Calculated properties

compound	symmetry	system	theory	remark	result
α-quartz SiO2(0001) with a geminal-silanol density of 9.7 nm⁻², plus 4.2 HCl/nm²	-	recoil ejection of HCl from the surface, 0.381 eV recoil of HCl as a whole along the outward surface normal, no covalent bonds to the surface, H 0.93 Å below the highest atom, 1.44 nm² cell, 0 K, single trajectory	r2SCAN molecular dynamics	may be off, as the trajectory didn't conserve energy well	vertical displacement of HCl at 35.8 fs 0.50 Å; vertical displacement of HCl at 74.8 fs 1.02 Å; vertical displacement of HCl at 113.8 fs 1.51 Å; vertical displacement of HCl at 157.3 fs 2.01 Å; vertical displacement of HCl at 203.8 fs 2.51 Å; vertical displacement of HCl at 254.8 fs 3 Å
germanium Ge-Ge bond oxidation (aqueous, oxidizer H2O2, cluster model GeH(GeH3)2-GeH3)	-	3 additional explicit water molecules, 1 M etchant, single-step oxidation	r2SCAN-D4/SMD//B3LYP-D4	this method missed its lab check; another saddle is lower in this method; ωB97M-V's barriers for Ge and SiGe are far above those from measured etch rates	effective activation Gibbs energy at 25 °C (maximum rise above the lowest preceding minimum, reactants included) 139.7 kJ/mol; log10 k (Eyring, per bond, k in s⁻¹, 25 °C, 1 M etchant) -11.7
thermal ALD of RuAl on Al-terminated RuAl(100) from Ru(tmm)(CO)3, then Al(CH3CH(CH2)CH3)3	-	doses: 10 Pa for 2 s then 100 Pa for 10 s, with 5 s purges, tmm: trimethylenemethane	a mean-field microkinetic model on optB88-vdW//rev-vdW-DF2 (worse than guessing on published processes)	this model missed its lab check; growth from the precursor alone may be false; the model has no sink for the precursor's carbon, so any that stays limits growth; the cycles deposit an excess of the co-reactant's metal, with solid Al2O3 favoured; the co-reactant alone keeps depositing its own metal	net Al atom uptake per ALD cycle at 300 °C 1.1 atoms/nm²
HI adsorbed on (100)-oriented, Co/Si-terminated CoSi after prior adsorption of 6.0 I atoms per nm²	-	slab area 1.17 × 10⁻¹⁴ cm² per cell	r2SCAN+rVV10//rev-vdW-DF2	the same calculation in rev-vdW-DF2 missed its lab check on clean surfaces; the slab's lower magnetic state isn't used; it binds differently on the clean surface	change in adsorption energy relative to the clean surface (positive = weaker binding) 0.49 eV
zinc-blende GaAs	F-43m	Ga on As's site next to a vacancy of As, charge 0, spin 1/2, about C1 symmetry, nucleus: As with 4 Ga at 2.45 to 2.47 Å, 4.21 Å from the atom with the most spin	r2SCAN on HSE06 geometries	the isotropic part lacks core polarization; in a test radical the isotropic part was over 25% off the all-electron value	⁷⁵As isotropic hyperfine coupling constant a_iso 28.7 MHz; b(⁷⁵As) (anisotropic hf term, A∥ = a + 2b) 8.58 MHz
P-on-Si substitution at the tetragonal-MoSi2(110)/TiN(001) coincidence interface	-	one impurity atom per 1.06 nm², near-coincidence match of 6:12 surface cells, in-plane rotation 1.7°, misfit accommodated by straining TiN 2.7% and -3.8%	RPBE	the same calculation in r2SCAN missed its lab check; an idealized interface, with no sites tried inside the TiN	Rice-Wang change in work of separation per solute atom, solute on the TiN fracture surface (negative if embrittling) 1.58 eV
corundum (Al2O3)	-	mercury substitutional on aluminum, total magnetic moment 1 μB for q = 0 and 0 μB for q = -1	HSE06 hybrid DFT	-	acceptor ionization energy (-/0) 1.85 eV; transition level ε(-/0) measured down from the CBM 6.26 eV
MoCl5(a) → MoCl4(a) + Cl(a) on the Mo(321) surface with a preadsorbed boron density of 16.2 atoms/nm²	-	slab area 1.11 × 10⁻¹⁴ cm² per cell	harmonic transition-state theory on RPBE//rev-vdW-DF2	it may split as it lands; the search may have missed a lower arrangement of the layer; may be too fast, as any rise to the separated fragments isn't counted	base-10 logarithm of the forward reaction rate constant in s⁻¹ at 200 °C 11.3; base-10 logarithm of the forward reaction rate constant in s⁻¹ at 300 °C 11.6; base-10 logarithm of the forward reaction rate constant in s⁻¹ at 400 °C 11.7
[VF3(OH)(H2O)2]− in water	-	octahedral triplet, two unpaired electrons	B3LYP-D4/C-PCM with 12 explicit outer waters	-	d_avg(V–F) 1.952 Å; average V–OH bond length 1.912 Å; mean V–O(aqua) distance 2.135 Å; number of hydrogen bonds donated to outer-sphere water molecules 4; hydrogen-bond number NHB (donor: outer waters, acceptor: solute) 8
HfO2	Pca21	F on O's site next to F on O's site, charge -1, spin 1/2, on the O site with 3 Hf at a mean 2.10 Å and the O site with 4 Hf at a mean 2.18 Å, about C1 symmetry, nucleus: Hf with 7 O at 2.03 to 2.27 Å, 5.87 Å from the atom with the most spin	r2SCAN on HSE06 geometries	this charge is never the stable one; the electron may be partly the host's own	net unpaired spin inside the atomic Voronoi polyhedron 0.004 electrons
Ruddlesden-Popper Sr4Zr3O10	-	(001) film at -2% biaxial strain, space group P21/c, the ideal Ruddlesden-Popper cell's axes a ≤ b	DFT-LDA	the same calculation in r2SCAN+rVV10 missed its lab check; the Ruddlesden-Popper cell can't hold tilts that may lower it; r2SCAN+rVV10 missed a lab check of how strain shifts anatase's soft mode	soft-mode frequency ωs in the a direction 80 cm-1; soft-mode frequency along the b axis 80 cm-1; c-axis soft-mode frequency 113 cm-1; soft-mode fraction of the ionic dielectric constant along a 0.10; soft-mode fraction of the ionic dielectric constant along b 0.10; ratio of the soft-mode dielectric strength to the ionic permittivity along c 0.11
SnO2(110) (rutile, fluorinated, F coverage 9.3 nm⁻²)	-	reaction Sn(dmae)3* + F* → Sn vacancy + SnF(dmae)3(g) (dmae = 2-dimethylaminoethoxide) at a top Sn atom (originally bonded to 5 O and 1 F), periodic surface cell, 1.29 nm² in area	r2SCAN+rVV10	not checked against measurements; a state may be metastable; crowded by its periodic images; sensitive to the slab's thickness	desorption energy (E_des) of the etch product 4.19 eV
protolysis reaction In(CH3)3(g) + CH3C(O)OH(g) → In(CH3C(O)O)(CH3)2(g) + CH4(g)	-	-	transition-state theory with Eckart tunneling on PW6B95-D3(BJ)//ωB97X-D3(BJ)	the same calculation in ωB97M-V missed its lab check on rates; overstated, as the saddle lies below the reactants	log₁₀ of the rate coefficient in cm³ molecule⁻¹ s⁻¹ at 100 °C in the high-pressure limit -12.5; log₁₀ of the rate coefficient in cm³ molecule⁻¹ s⁻¹ at 200 °C in the high-pressure limit -13.1; log₁₀ of the rate coefficient in cm³ molecule⁻¹ s⁻¹ at 300 °C in the high-pressure limit -13.4; log₁₀ of the rate coefficient in cm³ molecule⁻¹ s⁻¹ at 400 °C in the high-pressure limit -13.6
F-covered Si(111) at 5.2 F atoms/nm², starting from the clean (2×2) reconstruction with adatoms and rest atoms	-	removal of one surface atom as SiF2(g), periodic surface cell, 1.53 nm² in area	HSE06//r2SCAN+rVV10	not checked against measurements; a rebuilt layer, which a real surface needn't reach; an upper bound	lowest removal energy found among the sites, with any ligands supplied by the surface 2.37 eV
(OH + H)/Ge(100)-(2×1) with one pair on every dimer and all pairs oriented alike along the row	-	gain peak (mostly the antisymmetric C-H stretch of CH3 bonded to N; the lower in wavenumber of 2 such) in the infrared difference spectrum (after less before, reacting groups only, field normal to the surface, 20 cm-1 line width) of the step O-H* + Hf(NMe2)4 → O-Hf(NMe2)3* + HNMe2, computational cell 1.3 nm² in area	r2SCAN+rVV10	the product may have lower forms	vibrational frequency in the harmonic approximation 2971 cm-1
ZnO	-	antimony substitutional on zinc, net charge: +2, unpaired electrons: 1	r2SCAN meta-GGA	-	shortest Sb–O distance around Sb (×4) 2.01 Å; k_stretch(Sb–O) for the 4 nearest O atoms 13.0 eV/Å²
gas-phase reaction MoO2(acac)2 + cyclo[NHSiH2NHSiH2] → MoO2(cyclo[NSiH2NHSiH2])(acac) + Hacac	-	second reactant: a molecular model of a silazane ring of two Si; surface modeled: silicon nitride; Hacac: acetylacetone (enol), acac: acetylacetonate	ωB97X-D3(BJ)	-	reacting Mo-O bond length in reactant 1 2.00 Å; first-reactant Mayer bond order for the Mo–O bond that undergoes reaction 0.95; Hirshfeld partial charge on the Mo atom of the first reactant 0.93 e
CHCHCCHCHCHC* fragmentation step giving CCHCHCHC* + C2H2* on an Rh(100) slab	-	-	rev-vdW-DF2	not checked against measurements	ΔrE for separately adsorbed species -0.16 eV
perovskite BaTiO3 with 4 Y for Ba and 4 Al for Ti in 8 formula units	-	one quasi-random cell, stress-free, space group P1, pseudocubic axes a ≤ b ≤ c	PBEsol on r2SCAN+rVV10 geometries	not checked against measurements	a-axis Born effective charge averaged over the Ba atoms 2.87 e; bb component of the Born effective charge tensor averaged over Ba sites 2.82 e; average c-axis Born charge of barium 2.96 e; a-axis Born effective charge averaged over the Y atoms 4.10 e; bb component of the Born effective charge tensor averaged over Y sites 4.08 e; average c-axis Born charge of yttrium 3.73 e
silicon-doped Hf0.25Zr0.75O2 in the polar Pca2_1 phase, Si on 3.12% of cation sites	-	zero pressure, one Zr24Hf7SiO64 SQS	r2SCAN+rVV10	not checked against measurements	a-axis lattice constant 5.275 Å; b 5.036 Å; cell length c 5.061 Å
Si0.5Ge0.5(100)-(2×1):Cl (one Cl per dimer atom)	-	etch step H(g) → H (on the site's neighbour Si), with the surface's Ge-Si parted (the first reaction of H• near the Ge-Si back bond of (*Si)2(*SiCl)GeCl), near the site: one Si that starts bonded to Si at 2.34, Ge at 2.39, Ge at 2.40 and Ge at 2.40 Å, 1.22 nm² cell	transition-state theory on HSE06-D3(BJ)//r2SCAN+rVV10	this method missed its lab check on barriers; another bond may react more easily; one random arrangement of the alloy; semilocal DFT tends to lower or remove radicals' barriers; the saddle may be that of another motion	base-10 logarithm of the reaction rate in s⁻¹ per unoccupied site, starting from the gaseous reactant at 1 Torr and 25 °C 4.8; base-10 logarithm of the reaction rate in s⁻¹ per unoccupied site, starting from the gaseous reactant at 1 Torr and 250 °C 5.0; base-10 logarithm of the reaction rate in s⁻¹ per unoccupied site, starting from the gaseous reactant at 1 Torr and 600 °C 5.2
aqueous-phase oxidation of the Ge-H bond in the GeH2(GeH3)-H cluster model of Ge by the ClO⁻ anion	-	3 additional explicit water molecules, 1 M etchant, single-step oxidation	ωB97M-V/C-PCM//B3LYP-D4	this method missed its lab check; the change with temperature is unreliable; B3LYP-D4 and ωB97M-V disagree, so the saddle may be misplaced; only the oxidant's O transfer was searched, and its Cl transfer may be much faster; ωB97M-V's barriers for Ge and SiGe are far above those from measured etch rates	log10 k (Eyring, per bond, k in s⁻¹, 80 °C, 1 M etchant) -9.5
clean Ru(0001) surface	-	Hf atom (bonded to 4 N, and to 2 Ru of the surface) of intact adsorbed Hf(NEt2)4, 0.63 nm⁻² coverage	RPBE ΔSCF on r2SCAN+rVV10 geometries	not checked against measurements; less sure for a transition metal in a compound	core-level Hf 4f7/2 binding-energy shift (relative to Hf bonded to 4 N in gaseous Hf(NEt2)4, after adding the adsorbate-free surface's work function) 0.20 eV
amorphous In-Ga-Zn oxide (In:Ga:Zn = 3:1:1)	-	O atom (bonded to 2 In and 2 Ga; 2.50 Å from the defect) at an O vacancy with one H 2.8 Å away (charge -1; as H on metal; the missing O was bonded to 3 In and 1 Ga; the metals nearest to the vacant site are Ga at 1.4 Å, In at 2.0 Å, In at 2.5 Å, In at 3.6 Å and Ga at 3.9 Å)	LAK on r2SCAN geometries	such values missed their lab check; a learned potential made the glass; metals trap two of the electrons, and in HSE06 such forms are almost never as stable as charge +1	¹⁷O quadrupole coupling constant (C_Q) 2.29 MHz
C-type Y2O3	-	native oxygen interstitial paired with the hydrogen interstitial, charge 0, spin 1/2, about C1 symmetry, nucleus: Y with 6 O at 2.25 to 2.30 Å, 4.18 Å from the atom with the most spin	PBEsol on HSE06 geometries	this charge is never the stable one; the isotropic part lacks core polarization	isotropic HFCC of ⁸⁹Y -3.10 MHz; anisotropic ⁸⁹Y hyperfine parameter b (A∥ = a + 2b) -2.03 MHz
wurtzite GaN	P63mc	F on N's site next to Mn on Ga's site, net spin 4 μB at charge +2 and 5 μB at charge +1	HSE06 hybrid DFT	-	transition level ε(+/2+) measured from the VBM 0.72 eV; transition level ε(+/2+) measured down from the CBM 2.50 eV
AlN	-	oxygen substitutional on nitrogen, total magnetic moment 1 μB for q = 0 and 0 μB for q = -1	HISS	one charge is never the lowest (negative U); one vibration describes it poorly; such barriers missed their lab check, and real ones can be far lower	classical electron trapping barrier from configuration-coordinate potential energy curves, defect charge 0 before capture 0.11 eV; Marcus-theory energy barrier to electron capture, initial charge 0 0.04 eV
amorphous Ga-Zn oxide (Ga:Zn = 1:2)	-	O atom (neighbours Ga at 1.83 Å (which has 4 O), Ga at 1.87 Å (4 O), Zn at 2.03 Å (4 O)), defect-free, quenched sample 6, 1 eV broadening, energy scale calibrated to ZnO's measured peak	r2SCAN with half a core hole	not checked against measurements; a learned potential made the glass	O K-edge σ_abs at peak 1 of 2 1.39 Mb; peak absorption cross section at the oxygen K edge (2nd peak out of 2) 0.51 Mb
amorphous In-Ga-O with In:Ga = 2:1	-	O atom (bonded to 3 In and 1 Ga at 1.96 to 2.41 Å), non-defective cell, melt-quench realization 7	r2SCAN meta-GGA	such values missed their lab check; a learned potential made the glass	¹⁷O quadrupole coupling constant (C_Q) 1.97 MHz; quadrupole asymmetry parameter η 0.75
Ti_6/c-TaN(100) (clean surface, distorted cubic substrate)	-	most stable cluster geometry obtained, surface reaction not included	r2SCAN+rVV10	this method missed its lab check; the intact adatom is only metastable; a larger cell may hold a lower, longer shape; rests on an intact structure that is metastable against reacting with the surface; the slab's magnetism may be an artefact; a soft, vacancy-free slab, unlike the real crystal	Eb/n relative to isolated adatoms (positive = attractive) 1.04 eV; reaction energy for cluster(N) → cluster(N−1) + isolated adatom, all adsorbed 1.77 eV
amorphous In-Zn-O with In:Zn = 1:1	-	Zn atom (bonded to 4 O; 3.70 Å from the defect) at interstitial H (charge -1; as H on metal; nearest metals Zn at 1.6 Å, Zn at 1.7 Å, In at 3.3 Å, Zn at 3.5 Å and In at 3.6 Å)	r2SCAN meta-GGA	such values missed their lab check; a learned potential made the glass; usually not the lowest form at this charge	⁶⁷Zn NMR quadrupolar coupling parameter C_Q -25.1 MHz; quadrupole asymmetry parameter η 0.16
reaction Ir(MeCp)(cod)* → Ir(MeCp)* + cod* on Ir(100)	-	cod: 1,5-cyclooctadiene	RPBE//rev-vdW-DF2	the path may rise further; only an estimate, as no saddle converged	barrier height from the adsorbed reactant to the transition state 2.13 eV; energy of the activated complex relative to the reactant in the gas phase 2.22 eV